DFT results

1. gaseous Pt(NH2)3F3: PBE0-D3(BJ)//ωB97X-D3(BJ) (remark: spin-contaminated) singlet–triplet gap (E_T − E_S) 17.1 kJ/mol
2. gaseous Rh(CH3N(CH3)NH)Cl2: PBE0-D3(BJ)//ωB97X-D3(BJ) singlet–triplet gap (E_T − E_S) 15.4 kJ/mol
3. gaseous IrH(CH3)Cl3: r2SCAN-D4//ωB97X-D3(BJ) (remark: a species has a lower, rearranged form; strong spin-orbit coupling is left out) singlet–triplet gap (E_T − E_S) -0.3 kJ/mol
4. gaseous Rh(NH2)2Cl: PW6B95-D3(BJ)//ωB97X-D3(BJ) singlet–triplet gap (E_T − E_S) 39.9 kJ/mol
5. gaseous Mo(NHSi(NH2)3)(N(CH3)2)3: PBE0-D3(BJ)//ωB97X-D3(BJ) (remark: a ground state's spin is unsure) singlet–triplet gap (E_T − E_S) 1.4 kJ/mol